Simulation summary

Calculations on B_C in Si4CGe3 (space group P3m1, no. 156) (1 in 4) with LDA yield a D(E) averaged from about 0.4 eV below to about 0.4 eV above EF of 0.106 states/eV per atom.
Calculations on Ag_Pt in MoPtPdNi (space group P4mm, no. 99) (1 in 8) with HSE06 yield a D(E) averaged from about 0.4 eV below to about 0.4 eV above EF of 0.521 states/eV per atom.
Calculations on neutral Ge_V (site 3 of 4) in V6WGe (space group Amm2, no. 38) (32-atom cell) with AM05 yield a D(E) averaged from about 0.4 eV below to about 0.4 eV above EF of 1.004 states/eV per atom.
Calculations on PtAu5Zn2 (space group R-3m) (far pair) with HSEsol yield a D(E) averaged from about 0.4 eV below to about 0.4 eV above EF of 0.288 states/eV per atom.
With HSE06, we obtain for neutral V_Ba (14-fold site) in Ba3Au (space group Cmcm, no. 63) (24-atom cell) a D(E) averaged from about 0.4 eV below to about 0.4 eV above EF of 1.024 states/eV per atom.
With AM05+U, we obtain for Ir substituting for Sr in infinite-layer SrCuO2 (space group P4/mmm) (1 in 8) a D(E) averaged from about 0.4 eV below to about 0.4 eV above EF of 0.154 states/eV per atom.
Calculations on Re_Pd in palladium (3.7% Re) with r2SCAN yield a D(E) averaged from about 0.4 eV below to about 0.4 eV above EF of 1.464 states/eV per atom.
Calculations on neutral Rh_P (next to 3 Hf and 6 Rh) in HfRhP (space group P31m, no. 157) (27-atom cell) with r2SCAN yield a D(E) averaged from about 0.4 eV below to about 0.4 eV above EF of 0.526 states/eV per atom.
Calculations on a neutral Ni vacancy in HfPtNi4 (space group F-43m) (24-atom cell) with HSE06 yield a D(E) averaged from about 0.4 eV below to about 0.4 eV above EF of 0.576 states/eV per atom.
With r2SCAN+rVV10, we obtain for neutral V_Zr in ZrTi2N (space group Cmmm, no. 65) (36-atom cell) a D(E) averaged from about 0.4 eV below to about 0.4 eV above EF of 0.639 states/eV per atom.
Calculations on Ba4GaGe7 (space group P-6m2, no. 187) with PBEsol yield a D(E) averaged from about 0.4 eV below to about 0.4 eV above EF of 0.530 states/eV per atom and a highest Gamma-point phonon wavenumber of the calculated cell of 218.9 cm⁻¹.
With r2SCAN, we obtain for neutral B_i in MgZr3N (space group Pmmm, no. 47) (30-atom cell) a D(E) averaged from about 0.4 eV below to about 0.4 eV above EF of 0.509 states/eV per atom.
Calculations on Ta_Zr in CaZr2Pd9 (space group P4/mmm, no. 123) (1 in 4) with HSE06 yield a D(E) averaged from about 0.4 eV below to about 0.4 eV above EF of 0.174 states/eV per atom.
Calculations on Fe7InN2 (space group Fm-3m, no. 225) with BEEF-vdW yield a D(E) averaged from about 0.4 eV below to about 0.4 eV above EF of 1.028 states/eV per atom, a DOS spin polarization near EF of -62.94 % and a largest single-site spin moment (m_max) of 3.002 μ_B.
With PBEsol, we obtain for Re_Hf in rocksalt hafnium nitride (1 in 16) a D(E) averaged from about 0.4 eV below to about 0.4 eV above EF of 0.312 states/eV per atom.
With r2SCAN+rVV10, we obtain for a neutral Ru vacancy in RuPtNi2Al4 (space group P4mm) (32-atom cell) a D(E) averaged from about 0.4 eV below to about 0.4 eV above EF of 0.388 states/eV per atom.
With PBEsol, we obtain for Ti2Nb6GaB7 (space group Cm, no. 8) (far pair) a D(E) averaged from about 0.4 eV below to about 0.4 eV above EF of 0.308 states/eV per atom and a pairwise interaction energy ΔE_int (positive = repulsive) of 0.042 eV.
Calculations on Mo substituting for Mg (11-fold site) in Mg9Si5 (space group P63/m) (1 in 18) with r2SCAN yield a D(E) averaged from about 0.4 eV below to about 0.4 eV above EF of 0.250 states/eV per atom.
With r2SCAN, we obtain for neutral V_Ti in TiRu2IrCo4 (space group C2/m, no. 12) (32-atom cell) a D(E) averaged from about 0.4 eV below to about 0.4 eV above EF of 0.932 states/eV per atom, a DOS spin polarization near EF of -29.59 % and a largest single-site spin moment (m_max) of 1.890 μ_B.
With HSE12, we obtain for ZrNbV4 (space group F-43m) a D(E) averaged from about 0.4 eV below to about 0.4 eV above EF of 1.092 states/eV per atom.
Calculations on ordered Sn2CdTe1.5S1.5 (space group Amm2, no. 38) with HISS yield a D(E) averaged from about 0.4 eV below to about 0.4 eV above EF of 0.069 states/eV per atom.
With OFR2, we obtain for MnCoB2 (space group Pmc21) a D(E) averaged from about 0.4 eV below to about 0.4 eV above EF of 0.579 states/eV per atom, a DOS spin polarization near EF of -36.62 % and a largest single-site spin moment (m_max) of 1.819 μ_B.
Calculations on Zr_Nb in Hf2NbC3 (space group P-3m1, no. 164) (1 in 4) with BEEF-vdW yield a D(E) averaged from about 0.4 eV below to about 0.4 eV above EF of 0.231 states/eV per atom.
Calculations on TaTiCo3Ru3 (space group Pm, no. 6) with PBEsol yield a D(E) averaged from about 0.4 eV below to about 0.4 eV above EF of 1.225 states/eV per atom, a highest Gamma-point phonon wavenumber of the calculated cell of 256.2 cm⁻¹ and an enthalpy of mixing ΔH_mix from the Pmm2 end members TaTiCo6 and TaTiRu6 of 9.672 meV atom⁻¹.
With HSEsol, we obtain for neutral C_i in Y2HfN3 (space group P-3m1, no. 164) (24-atom cell) a D(E) averaged from about 0.4 eV below to about 0.4 eV above EF of 0.134 states/eV per atom.
With HSEsol, we obtain for Sc4Ag2ZnAl (space group R-3m, no. 166) a D(E) averaged from about 0.4 eV below to about 0.4 eV above EF of 0.552 states/eV per atom.
With LDA, we obtain for neutral V_Si (5-fold site) in CaCu4Si3 (space group P4/mmm, no. 123) (32-atom cell) a D(E) averaged from about 0.4 eV below to about 0.4 eV above EF of 0.347 states/eV per atom.
With r2SCAN, we obtain for LaRhPtAl2 (space group P4/nmm, no. 129) a D(E) averaged from about 0.4 eV below to about 0.4 eV above EF of 0.528 states/eV per atom.
With AM05, we obtain for Ni2CuAl (space group R-3m, no. 166) a D(E) averaged from about 0.4 eV below to about 0.4 eV above EF of 1.115 states/eV per atom and a largest single-site spin moment (m_max) of 0.000 μ_B.
With HSE06, we obtain for Br_Te (site 4 of 4) in Sn4AsTe7 (space group P-3m1, no. 164) (1 in 21) a D(E) averaged from about 0.4 eV below to about 0.4 eV above EF of 0.347 states/eV per atom.
Calculations on KReBr6 (space group R-3, no. 148) with r2SCAN+rVV10 yield a D(E) averaged from about 0.4 eV below to about 0.4 eV above EF of 0.462 states/eV per atom, a DOS spin polarization near EF of 86.39 % and a largest single-site spin moment (m_max) of 1.793 μ_B.
Calculations on TiCrAl6 (space group P4/mmm, no. 123) with PBEsol yield a D(E) averaged from about 0.4 eV below to about 0.4 eV above EF of 0.490 states/eV per atom, a DOS spin polarization near EF of 7.69 % and a largest single-site spin moment (m_max) of 1.768 μ_B.